compound; space group; case; functional; result
sample of CuI grown at 300 °C (anion share 0.2) with 10^20.7 Li and 10^19.5 Ag dopant atoms per cubic centimeter; -; -; VASP (PBEsol with hybrid band edges); "common logarithm of the number of holes per cubic centimeter 18.08; log10 of the compensating charge density in cm⁻³ 18.27; log10 of the solubility limit in cm⁻³ 21.36; chemical-potential supersaturation -0.0750 eV"
(111)-oriented B33 NiHf surface; -; no spin; r2SCAN; surface energy 2.0 J/m²
ThTaN3; R3c; -; r2SCAN; net magnetization 0.0 μ_B/atom
AlReSi; I41/amd, no. 141; -; r2SCAN; "crystal density 9.93 g/cm³; energy above the convex hull of competing phases 53 meV per atom; cohesion energy 5.74 eV per atom"
Si: silicon with 2 B and 1 N added, and 2 Si removed, in charge state −1, structure 167e0f; -; -; r2SCAN; energy relative to the starting structure -2.51 eV
SrMg2Bi2; P-3m1; -; r2SCAN; average volume per atom 32 Å3/atom
ZnTe with a CdTe content of 10%, doped with 10^16.7 As atoms/cm³ and 10^17.4 O atoms/cm³, after growth at 700 °C with anion share 0; -; -; VASP (PBEsol with hybrid band edges); "acceptor energy level 0.0519 eV; log10 of the compensating charge density in cm⁻³ 14.25; log10 of the solubility limit in cm⁻³ 16.94; chemical-potential supersaturation 0.667 eV"
PbWTa5; P4/nmm, no. 129; -; r2SCAN+rVV10; formation energy 0.1 eV per atom
Ag(100)/ZnO/NiO/MgO heterostructure under 2% compressive strain; -; -; VASP (PBE+U); "electron work function 3.37 eV; energy of ordering 62.0 meV; W_sep 0.292 J/m²"
Ru: the Ru(0001) surface with 1 O and 2 H added, structure d02ab1; -; -; our DFT code (PBEsol); energy relative to the starting structure 0.42 eV
Nb4Li3KO8; P-3m1, no. 164; -; r2SCAN; "area fraction of the dominant facet family in the Wulff shape 64 %; degree of elongation of the equilibrium particle shape 1; formation energy of a 5 nm nanoparticle -2.433 eV per atom"
AuRaSb; P63/mmc, no. 194; -; HSE06; calculated band gap 0.0 eV